wolfram (W) in Pm-3n, migration of the F interstitial, under 1 bar each of HF and H2, as if the solution stayed dilute and no compound formed; PBEsol + harmonic transition-state theory on rescaled r2SCAN geometries and vibrations (remark: not checked against measurements); log₁₀[Φ/(atoms m⁻¹ s⁻¹)] at 100 °C -55.9; log₁₀[Φ/(atoms m⁻¹ s⁻¹)] at 400 °C -23.3; log₁₀[Φ/(atoms m⁻¹ s⁻¹)] at 800 °C -8.1
(101) face of low cristobalite (SiO2) bearing 4.9 F atoms per nm², etch step (*O)2SiF2 + HF(g) → (*O)SiF3 + *OH (HF breaking the Si-O back bond; once the site has reacted with 1 HF), 1.63 nm² cell; r2SCAN+rVV10; zero-point energy correction to the barrier relative to the adsorbed reactant -0.05 eV; ZPE(TS) − ZPE(separated reactants) 0.01 eV; zero-point contribution to the adsorption energy of the reactant 0.06 eV; ΔE_ZPE for forming the product from the separated reactants 0.10 eV
dissociation of adsorbed CH3C(C)NH2 into adsorbed CH3C(C)NH and H on Rh(111); optB88-vdW//rev-vdW-DF2 (remark: not checked against measurements); reaction energy with each species adsorbed separately 0.18 eV
L10 PdCd, (001) top surface, current in that plane and perpendicular to [100], single crystal with fully diffuse surfaces; r2SCAN + a Boltzmann size-effect model (remark: not checked against measurements; its bulk resistivity comes from a calculation that missed its lab check); resistivity of a 5 nm wide square wire at 295 K 45.9 micro-ohm cm; resistivity of a 10 nm wide square wire at 295 K 25.3 micro-ohm cm; resistivity of a 20 nm wide square wire at 295 K 14.8 micro-ohm cm
carborundum (SiC) in P63mc, two-layer Shockley-type stacking fault with the Zhdanov sequence (6,2) on (0001), 4H polytype, Zhdanov numbers counted towards the Si face, under 3% tensile strain along the plane's normal, counting the work against that constant stress; LDA on r2SCAN geometries (remark: not checked against measurements); planar fault energy 40.0 mJ/m²
amorphous HfO2, one Kr atom, at one cell's bottleneck, centred 1.18 Å from the nearest atom of the undisturbed glass, closest contact Kr to O 2.43 Å; transition-state theory on r2SCAN+rVV10 (remark: not checked against measurements; a learned potential made the glass; bonds of the glass change; the gas only turns or shifts at the saddle; the barrier is only a lower bound for its path; a lower path may be missing; uncertain by an order of magnitude or more; a real film may be far more permeable); decimal logarithm of the permeability P (mol m⁻¹ s⁻¹ Pa⁻¹) of that simulation cell in the dilute-gas limit at 25 °C -138.9; decimal logarithm of the permeability P (mol m⁻¹ s⁻¹ Pa⁻¹) of that simulation cell in the dilute-gas limit at 200 °C -92.9; decimal logarithm of the permeability P (mol m⁻¹ s⁻¹ Pa⁻¹) of that simulation cell in the dilute-gas limit at 400 °C -69.7
gas-phase reaction ZnMe(CF3) → ZnMe + CF3; ωB97M-V//PBE0-D3(BJ) in PySCF (remark: this method missed its lab check); ΔH_diss(298 K) of the bond 313.5 kJ/mol
uncharged aqueous species [TiCl(OH)3(H2O)2], distorted octahedral, singlet; B3LYP-D4/C-PCM with no outer waters; r(O–H) for the most positive H 0.972 Å; zero-point vibrational energy 230.9 kJ/mol; CN(Ti) 6